Compound; Case; Method; Remark; Result
Ru(CO)₂ adsorbate on Ru(0001); -; RPBE//rev-vdW-DF2; the same calculation in rev-vdW-DF2 missed its lab check; formation energy w.r.t. Ru(s) + CH₄(g) + H₂O(g) + H₂(g) 3.82 eV
Si_ad on Mo(111); -; optB88-vdW//rev-vdW-DF2; the same calculation in rev-vdW-DF2 missed its lab check; formation energy with SiH₄(g) and H₂(g) as reference states -1.71 eV
interstitial O in amorphous InGaZnO4 of low density (5.24 g/cm³); at a site where it rests at charge 0 as a peroxide ion, with O bonded to Ga at 1.93 Å, Zn at 2.25 Å, In at 2.48 Å, and O bonded to Zn at 2.11 Å, In at 2.15 Å, Zn at 2.38 Å, Fermi level at the conduction band minimum, against ½O2; HSE06 (relaxed in HSE06); "a learned potential made the glass; not checked against measurements, and a related check on crystals missed; one site in one model; a lower form of another sort isn't counted"; energy required to form the defect in charge state -1 -0.14 eV
atomic O on CH₂CHCH₂-precovered Rh(111) (2.0 CH₂CHCH₂/nm²); 1.01 nm² cell; rev-vdW-DF2; this method missed its lab check on clean surfaces; "formation energy with H₂O(g) and H₂(g) as reference states 0.17 eV; change in adsorption energy relative to the clean surface (positive = weaker binding) -0.05 eV"